DFT results

compound; space group; system; theory; remark; result
YFeB; P4/nmm; at 16 GPa; DFT (PBEsol); -; "density of states within about 0.2 eV of the Fermi level 0.957 states/eV per atom; largest spin moment on one atom 0.000 μB"
Ni3Pd; I4/mmm; spins ferromagnetic; hybrid DFT (HSE06); -; "density of states within about 0.4 eV of the Fermi level 0.437 states/eV per atom; spin polarisation near the Fermi level -51.99 %; largest spin moment on one atom 1.152 μB"
CaCuBi; P4/nmm; -; WC; -; theoretical band gap 0.00 eV
C₁₂H₃₀I₄N₂; C2/m, No. 12; -; HLE17; doubtful; mean electron mass 4.43 m_e
ZrHfSnTe₆; P3m1, No. 156; -; DFT-LDA; -; volume 28.5 Å³/atom
Ba₂AuP; R3m, No. 160; -; hybrid DFT (HSE06); -; mean electron mass 0.43 m_e
Sc2Rh4Cu2B; I4/mmm; -; MACE-MPA-0 (machine-learned potential); without LO-TO splitting; top optical phonon 553 cm-1
Ca₂PtNi₃P₄; P4̄m2, No. 115; -; PET-OMat-S (machine-learned potential); without LO-TO splitting; top optical phonon 358 cm-1
FeCo₂Ni; I4̄m2, No. 119; -; MEAM (force field); -; "elastic constant C44 100.1 GPa; Poisson's ratio (Hill average) 0.327; longitudinal speed of sound in a polycrystal 6.072 km/s; transverse speed of sound in a polycrystal 3.080 km/s; elastic Debye temperature 458.1 K"
ZnPb₃S₃Se; R3m, No. 160; -; DFT (r2SCAN); -; mean electron mass 0.27 m_e
Au₂CdGeS₄; Amm2, No. 38; -; hybrid DFT (HSE06); doubtful: it includes the strain energy of another functional's geometry; energy of formation -0.14 eV/atom
K₂CuAuC₄; P4/mmm, No. 123; in the Rb₂CuAuC₄ lattice; hybrid DFT (HSE06); -; theoretical band gap 2.89 eV